Computed values

When an O atom (bonded to 2 Ga and 1 Zn; 2.86 Å from the defect) at an O vacancy holding two H (charge 0; as two H on metals; the missing O was bonded to 2 In and 1 Ga; nearest metals Ga at 1.8 Å, In at 2.3 Å, In at 2.4 Å, Ga at 3.2 Å and Ga at 3.4 Å) in a-InGaZnO4 at a low density of 5.24 g/cm³ is calculated with LAK on r2SCAN geometries (remark: such values missed their lab check; a learned potential made the glass), the ¹⁷O quadrupole coupling constant (C_Q) is 4.90 MHz.